DFT results

According to PBEsol on HSE06 geometries, a Fe substitutional on Si in 4H-silicon carbide (4H polytype, charge -1, spin 5/2, on the hexagonal site of Si, about C3v symmetry, nucleus: C with 3 Si at 1.84 to 1.85 Å and 1 Fe at 2.01 Å, 2.01 Å from the atom with the most spin, mean of 3 alike) has a carbon-13 contact hyperfine coupling of 1.44 MHz, a dipolar ¹³C hyperfine coupling constant T (A∥ = a$_{iso}$ + 2T) of 2.84 MHz and an atomic spin population (Voronoi partitioning) of 0.182 electrons.